InGaSe₂, isolated sheet, both in-plane lattice constants changed by +0.75%; GGA-PBEsol; lowest zone-centre optic mode frequency (negative when imaginary) 44.35 cm-1
Sc3Si2N3O4 (I-4m2); SevenNet-0 (machine-learned potential); volume 9.7 Å³/atom
Co₂AsI, isolated sheet, lattice parameters set to Fe₂AsI values; HSE; computed bandgap 0.00 eV
Mg₂CeCu₉ (P6₃/mmc), ε_biax = -3% in the (112̄0) plane; r²SCAN; DOS near E_F (about ±0.4 eV) 0.726 states/eV per atom
Y₈O₈STe₃ (P4/mmm); GGA-PBEsol; density ρ 5.759 g/cm^3; mean nearest-neighbour distance 2.442 Å; lattice parameter a 3.854 Å; c 24.35 Å; mean bond length between the Y site and its 4 nearest neighbours 2.215 Å
GeSe₂ (Fdd2); r²SCAN (remark: doubtful: it includes the strain energy of another functional's geometry); ΔE_f -0.30 eV/atom [observed: GeSe2 (phase not stated): formation enthalpy = -90 kJ/mol (298 K)]
SrCuSb (F4̄3m); GGA-PBE; volume 26.4 Å³/atom
Ta2Nb2C3 (I4/mmm); GGA-PBEsol; volume 12.3 Å³/atom